At the DD-PBE0 on HSE06 geometries level, an In–Mn defect pair (InGa–MnGa) in hexagonal GaN (charge 0, spin 2, about Cs symmetry, nucleus: Ga with 4 N at 1.94 to 1.96 Å, 3.13 Å from the atom with the most spin, mean of 2 alike) shows a quadrupole coupling eQVzz/h of ⁶⁹Ga of 5.11 MHz and a net spin on the atom (in its Voronoi cell) of 0.004 electrons.